Simulation summary

amorphous 3:1:2 indium-gallium-zinc oxide, H atom (of a hydroxyl; nearest O at 0.981 and 1.88 Å; its O has In at 2.16 Å (which has 6 O), In at 2.17 Å (6 O), Zn at 2.25 Å (5 O)) at interstitial H (charge -1; as a hydroxyl; nearest metals Zn at 2.2 Å, In at 2.5 Å, In at 2.7 Å, Ga at 3.3 Å and Ga at 3.3 Å) by r2SCAN (remark: such values missed their lab check, which had only other elements; a learned potential made the glass; the structure isn't a minimum in HSE06; it may ionize in a larger cell; metals trap two of the electrons, and in HSE06 such forms are almost never as stable as charge +1; includes a lasting rearrangement of the glass) -> quadrupole coupling C_Q of ²H 0.246 MHz, field-gradient asymmetry η 0.09
amorphous 1:2:1 indium-gallium-zinc oxide, H atom (neighbours Ga at 1.60 Å (which has 4 O), Zn at 1.92 Å (4 O), In at 2.43 Å (3 O); nearest O at 2.37 and 2.40 Å) at an O vacancy holding one H (charge -1; as H on metal; the missing O was bonded to 1 In and 2 Ga; nearest metals In at 1.6 Å, Ga at 1.7 Å, Ga at 2.0 Å, Zn at 3.4 Å and In at 3.8 Å) by LAK on r2SCAN geometries (remark: such values missed their lab check, which had only other elements; a learned potential made the glass; metals trap two of the electrons, and in HSE06 such forms are almost never as stable as charge +1) -> quadrupole coupling C_Q of ²H 0.079 MHz, field-gradient asymmetry η 0.19
amorphous 1:1:4 indium-gallium-zinc oxide, H atom (of a hydroxyl; nearest O at 0.979 and 1.72 Å; its O has Zn at 1.96 Å (which has 4 O), Zn at 1.99 Å (5 O), In at 2.21 Å (4 O)) at interstitial H (charge -1; as a hydroxyl; nearest metals Zn at 2.4 Å, Zn at 2.6 Å, Zn at 2.6 Å, Ga at 2.7 Å and In at 2.7 Å) by r2SCAN (remark: such values missed their lab check, which had only other elements; a learned potential made the glass; the structure isn't a minimum in HSE06; it may ionize in a larger cell; metals trap two of the electrons, and in HSE06 such forms are almost never as stable as charge +1) -> quadrupole coupling C_Q of ²H 0.239 MHz, field-gradient asymmetry η 0.03
amorphous Ga-Zn-O with Ga:Zn = 5:1, H atom (of a hydroxyl; nearest O at 0.974 and 2.06 Å; its O has Ga at 1.88 Å (which has 4 O), Ga at 1.99 Å (5 O)) at an O vacancy holding two H (charge +2; as one H on metal and a hydroxyl; the missing O was bonded to 3 Ga; nearest metals Ga at 1.8 Å, Ga at 1.9 Å, Ga at 2.2 Å, Ga at 3.4 Å and Ga at 3.7 Å) by LAK on r2SCAN geometries (remark: such values missed their lab check, which had only other elements; a learned potential made the glass) -> quadrupole coupling C_Q of ²H 0.267 MHz, field-gradient asymmetry η 0.06
InGaZnO₄ in a low-density amorphous state at 5.53 g/cm³, H atom (of a hydroxyl; nearest O at 0.977 and 2.00 Å; its O has In at 2.18 Å (which has 5 O), In at 2.30 Å (5 O), In at 2.35 Å (6 O)) at interstitial H (charge +1; as a hydroxyl; nearest metals In at 2.6 Å, In at 2.6 Å, In at 2.7 Å, Ga at 2.8 Å and Ga at 2.8 Å) by r2SCAN (remark: such values missed their lab check, which had only other elements; a learned potential made the glass; includes a lasting rearrangement of the glass) -> quadrupole coupling C_Q of ²H 0.257 MHz, field-gradient asymmetry η 0.06
amorphous In-Zn oxide (In:Zn = 1:1), H atom (neighbours In at 1.70 Å (which has 4 O), In at 2.28 Å (3 O); nearest O at 2.50 and 2.61 Å) at an O vacancy holding one H (charge -1; as H on metal; the missing O was bonded to 4 In; nearest metals In at 1.9 Å, In at 2.1 Å, In at 2.3 Å, In at 2.6 Å and Zn at 3.1 Å) by HSE06 on r2SCAN geometries (remark: such values missed their lab check, which had only other elements; a learned potential made the glass; it may ionize in a larger cell; metals trap two of the electrons, and in HSE06 such forms are almost never as stable as charge +1) -> quadrupole coupling C_Q of ²H 0.069 MHz, field-gradient asymmetry η 0.09
amorphous In-Ga-O with In:Ga = 2:1, H atom (of a hydroxyl; nearest O at 0.966 and 2.09 Å; its O has In at 2.10 Å (which has 6 O), In at 2.17 Å (5 O)) at interstitial H (charge -1; as a hydroxyl; nearest metals In at 2.4 Å, In at 2.5 Å, In at 2.6 Å, Ga at 2.8 Å and In at 3.1 Å) by LAK on r2SCAN geometries (remark: such values missed their lab check, which had only other elements; a learned potential made the glass; the structure isn't a minimum in HSE06; it may ionize in a larger cell; metals trap two of the electrons, and in HSE06 such forms are almost never as stable as charge +1) -> quadrupole coupling C_Q of ²H 0.297 MHz, field-gradient asymmetry η 0.07
amorphous 5:1:6 indium-gallium-zinc oxide, H atom (neighbours In at 1.85 Å (which has 5 O), In at 2.13 Å (5 O); nearest O at 2.71 and 2.74 Å) at an O vacancy holding one H (charge +1; as H on metal; the missing O was bonded to 3 In; nearest metals In at 2.1 Å, In at 2.3 Å, In at 2.6 Å, In at 2.9 Å and In at 3.3 Å) by r2SCAN (remark: such values missed their lab check, which had only other elements; a learned potential made the glass) -> quadrupole coupling C_Q of ²H 0.052 MHz, field-gradient asymmetry η 0.10
amorphous In-Ga-Zn oxide (In:Ga:Zn = 1:4:1), H atom (neighbours Ga at 1.57 Å (which has 3 O), Zn at 1.77 Å (4 O); nearest O at 2.30 and 2.52 Å; H at 2.03 Å) at an O vacancy holding two H (charge 0; as two H on metals; the missing O was bonded to 3 Ga; nearest metals Ga at 1.8 Å, Ga at 2.0 Å, Ga at 2.4 Å, Ga at 2.8 Å and Zn at 3.2 Å) by LAK on r2SCAN geometries (remark: such values missed their lab check, which had only other elements; a learned potential made the glass) -> quadrupole coupling C_Q of ²H 0.100 MHz, field-gradient asymmetry η 0.12
amorphous 4:2:3 indium-gallium-zinc oxide, H atom (of a hydroxyl; nearest O at 0.984 and 1.78 Å; its O has In at 2.24 Å (which has 5 O), In at 2.26 Å (6 O), In at 2.32 Å (6 O)) at interstitial H (charge -1; as a hydroxyl; nearest metals In at 2.3 Å, Zn at 2.5 Å, In at 2.6 Å, Zn at 2.8 Å and In at 2.9 Å) by HSE06 on r2SCAN geometries (remark: such values missed their lab check, which had only other elements; a learned potential made the glass; metals trap two of the electrons, and in HSE06 such forms are almost never as stable as charge +1; includes a lasting rearrangement of the glass) -> quadrupole coupling C_Q of ²H 0.240 MHz, field-gradient asymmetry η 0.02
amorphous 2:1:1 indium-gallium-zinc oxide, H atom (neighbours Zn at 1.66 Å (which has 3 O), In at 1.82 Å (4 O); nearest O at 2.37 and 2.72 Å) at an O vacancy holding one H (charge -1; as H on metal; the missing O was bonded to 3 In and 1 Zn; nearest metals Ga at 1.6 Å, In at 1.7 Å, In at 2.4 Å, Zn at 3.0 Å and In at 3.6 Å) by r2SCAN (remark: such values missed their lab check, which had only other elements; a learned potential made the glass; metals trap two of the electrons, and in HSE06 such forms are almost never as stable as charge +1) -> quadrupole coupling C_Q of ²H 0.063 MHz, field-gradient asymmetry η 0.44
amorphous In-Zn-O with In:Zn = 2:1, H atom (of a hydroxyl; nearest O at 0.980 and 1.85 Å; its O has Zn at 2.06 Å (which has 4 O), In at 2.23 Å (6 O), In at 2.31 Å (6 O)) at interstitial H (charge +1; as a hydroxyl; nearest metals In at 2.6 Å, Zn at 2.6 Å, In at 2.7 Å, In at 3.1 Å and In at 3.2 Å) by LAK on r2SCAN geometries (remark: such values missed their lab check, which had only other elements; a learned potential made the glass; includes a lasting rearrangement of the glass) -> quadrupole coupling C_Q of ²H 0.248 MHz, field-gradient asymmetry η 0.01
amorphous In2O3, H atom (of a hydroxyl; nearest O at 0.997 and 1.66 Å; its O has In at 2.13 Å (which has 6 O), In at 2.29 Å (6 O), In at 2.36 Å (6 O)) at interstitial H (charge -1; as a hydroxyl; nearest metals In at 2.6 Å, In at 2.7 Å, In at 2.8 Å, In at 2.9 Å and In at 2.9 Å) by HSE06 on r2SCAN geometries (remark: such values missed their lab check, which had only other elements; a learned potential made the glass; it may ionize in a larger cell; metals trap two of the electrons, and in HSE06 such forms are almost never as stable as charge +1; includes a lasting rearrangement of the glass) -> quadrupole coupling C_Q of ²H 0.204 MHz, field-gradient asymmetry η 0.05
amorphous 5:1:3 indium-gallium-zinc oxide, H atom (neighbours In at 1.85 Å (which has 5 O), In at 2.05 Å (5 O); nearest O at 2.83 and 2.91 Å) at an O vacancy holding one H (charge +1; as H on metal; the missing O was bonded to 3 In and 1 Zn; nearest metals In at 2.0 Å, In at 2.4 Å, In at 2.5 Å, Zn at 2.9 Å and In at 3.4 Å) by LAK on r2SCAN geometries (remark: such values missed their lab check, which had only other elements; a learned potential made the glass; the structure isn't a minimum in HSE06) -> quadrupole coupling C_Q of ²H 0.061 MHz, field-gradient asymmetry η 0.13
amorphous In-Ga oxide (In:Ga = 1:1), H atom (neighbours Ga at 1.64 Å (which has 4 O), In at 1.80 Å (5 O); nearest O at 2.31 and 2.56 Å) at interstitial H (charge -1; as H on metal; nearest metals Ga at 1.6 Å, In at 1.8 Å, Ga at 3.3 Å, In at 3.3 Å and In at 3.5 Å) by r2SCAN (remark: such values missed their lab check, which had only other elements; a learned potential made the glass; usually not the lowest form at this charge; includes a lasting rearrangement of the glass) -> quadrupole coupling C_Q of ²H 0.105 MHz, field-gradient asymmetry η 0.09
amorphous 2:3:1 indium-gallium-zinc oxide, H atom (neighbours Ga at 1.69 Å (which has 4 O), In at 1.93 Å (5 O); nearest O at 2.55 and 2.64 Å) at an O vacancy holding one H (charge -1; as H on metal; the missing O was bonded to 1 In and 2 Ga; nearest metals Ga at 2.0 Å, In at 2.1 Å, Ga at 2.2 Å, Ga at 2.6 Å and Ga at 3.4 Å) by r2SCAN (remark: such values missed their lab check, which had only other elements; a learned potential made the glass; it may ionize in a larger cell; metals trap two of the electrons, and in HSE06 such forms are almost never as stable as charge +1) -> quadrupole coupling C_Q of ²H 0.070 MHz, field-gradient asymmetry η 0.21
amorphous 2:2:1 indium-gallium-zinc oxide, H atom (neighbours Ga at 1.78 Å (which has 5 O), In at 2.02 Å (5 O); nearest O at 2.44 and 2.45 Å) at interstitial H (charge -1; as H on metal; nearest metals Ga at 1.8 Å, In at 2.0 Å, In at 2.7 Å, In at 3.0 Å and Ga at 3.0 Å) by r2SCAN (remark: such values missed their lab check, which had only other elements; a learned potential made the glass; usually not the lowest form at this charge; the sign means little, as η is near 1) -> quadrupole coupling C_Q of ²H 0.034 MHz, field-gradient asymmetry η 0.99
amorphous 1:3:2 indium-gallium-zinc oxide, H atom (of a hydroxyl; nearest O at 0.972 and 2.07 Å; its O has Zn at 2.02 Å (which has 4 O), Ga at 2.14 Å (6 O), In at 2.28 Å (5 O)) at interstitial H (charge +1; as a hydroxyl; nearest metals Zn at 2.4 Å, Zn at 2.5 Å, Ga at 2.6 Å, Zn at 2.7 Å and In at 2.7 Å) by HSE06 on r2SCAN geometries (remark: such values missed their lab check, which had only other elements; a learned potential made the glass) -> quadrupole coupling C_Q of ²H 0.278 MHz, field-gradient asymmetry η 0.06
amorphous 10:1:1 indium-gallium-zinc oxide, H atom (of a hydroxyl; nearest O at 0.971 and 2.29 Å; its O has In at 2.23 Å (which has 6 O), In at 2.35 Å (6 O), In at 2.41 Å (6 O)) at interstitial H (charge +1; as a hydroxyl; nearest metals In at 2.5 Å, In at 2.6 Å, In at 2.6 Å, In at 2.9 Å and In at 3.1 Å) by LAK on r2SCAN geometries (remark: such values missed their lab check, which had only other elements; a learned potential made the glass) -> quadrupole coupling C_Q of ²H 0.281 MHz, field-gradient asymmetry η 0.04
amorphous In-Ga-Zn oxide (In:Ga:Zn = 4:1:1), H atom (neighbours In at 1.85 Å (which has 4 O), In at 2.09 Å (5 O); nearest O at 2.79 and 2.82 Å) at interstitial H (charge -1; as H on metal; nearest metals In at 1.9 Å, In at 2.1 Å, In at 2.9 Å, In at 3.0 Å and Zn at 3.4 Å) by r2SCAN (remark: such values missed their lab check, which had only other elements; a learned potential made the glass; usually not the lowest form at this charge) -> quadrupole coupling C_Q of ²H 0.059 MHz, field-gradient asymmetry η 0.11
amorphous In-Zn-O with In:Zn = 1:3, H atom (neighbours Zn at 1.67 Å (which has 3 O), Zn at 1.71 Å (4 O); nearest O at 2.45 and 2.56 Å) at interstitial H (charge -1; as H on metal; nearest metals Zn at 1.7 Å, Zn at 1.7 Å, Zn at 2.5 Å, Zn at 2.7 Å and Zn at 2.8 Å) by HSE06 on r2SCAN geometries (remark: such values missed their lab check, which had only other elements; a learned potential made the glass; usually not the lowest form at this charge) -> quadrupole coupling C_Q of ²H 0.056 MHz, field-gradient asymmetry η 0.47